Simulation summary

We ran hybrid DFT (HSE06) on the Al_Cd defect (site 3 of 3) in As1 Cd3 I3 (space group Pm, no. 6) (site fraction 1/12) and found that its calculated widest band gap in the vicinity of the Fermi level is 1.808 eV and its calculated E_LUMO − E_HOMO is 0.000 eV. We ran GW (G0W0@r2SCAN) on Pb6 S2 Se3 Te1 (space group C2, no. 5) and found that its calculated bandgap energy is 0.79 eV. We ran DFT (r2SCAN) on Au1 La1 S2 (space group Pmma, no. 51) and found that its volume per atom is 25.5 Å^3/atom. We ran DFT (LDA) on a sheet of S1 Te1 W1 (space group R3m, no. 160) (layer number N = 1) (remark: doubtful) and found that its CBM depth below vacuum is 4.67 eV. When the Na_Hf defect in Hf4 N4 Zr1 (space group I4/m, no. 87) (site fraction 1/16) is calculated with DFT (r2SCAN), the cell parameter a is 7.211 Å, the cell parameter along the c axis is 4.502 Å, the avg. dopant–NN distance (5 neighbors) is 2.333 Å and the relative change in volume per atom is 0.190 %. When Co3 Ti4 W1(110) surface (space group P4/mmm, no. 123) (6.4 Å slab) is calculated with MACE-MPA-0 (machine-learned potential), the γ_surf is 2.10 J/m^2. When fluorite-type CoSi2 (space group Fm-3m, no. 225) is calculated with DFT (r2SCAN), the average DOS within approximately ±0.4 eV of the Fermi level is 0.299 states/eV per atom, the G_VRH is 86.42 GPa, the VRH-averaged elastic modulus E is 226.6 GPa, the C11 is 279.4 GPa, the C12 is 159.9 GPa and the C44 is 110.7 GPa. In experiments on it, the Young's modulus is 160 GPa, the C11 is 225 GPa (single crystal, 298 K, ultrasonic), the C12 is 138 GPa (single crystal, 298 K, ultrasonic) and the C44 is 84 GPa (single crystal, 298 K, ultrasonic). We ran DFT (r2SCAN) on a (110) film of Cu1 Ir1 Ti4 (approx. thickness 8 Å, Au instead of the outermost Cu) and found that its average DOS within approximately ±0.2 eV of the Fermi level is 0.827 states/eV per atom, its spin polarization near the Fermi level is 8.97 % and its maximum site-projected spin moment is 0.965 Bohr magnetons. When Hf1 S3 Se1 Sn1 (space group Imm2, no. 44) is calculated with DFT (r2SCAN), the E_form is -1.07 eV atom⁻¹. When Cd1 Mg1 Se3 Te1 Zn2 (space group Pm, no. 6) is calculated with PET-OMat-S+D3(BJ) (machine-learned potential), the volume per atom is 26.4 Å^3/atom. We ran MEAM (force field) on Fe1 Mn1 Ni2 (space group Pmmm, no. 47) (remark: not the ground state) and found that its volume per atom is 11.6 Å^3/atom. We ran DFT (r2SCAN) on ThCr2Si2-type BaRh2As2(101) surface (7.7 Å slab) and found that its average DOS within approximately ±0.2 eV of the Fermi level is 0.281 states/eV per atom.